We ran HSE06 on ZrTi2PdNi3P4 (Pm) (+3% biaxial strain in the (001) plane) and found that its calculated band gap is 0.00 eV.
We ran LDA on Ca2Pb (Pnma) (remark: doubtful: it relaxed to a cell whose proportions differ from the given one's by over 8%) and found that its calculated band gap is 0.00 eV. In the lab, it shows a band gap of 0.46 eV (PbCl2 type).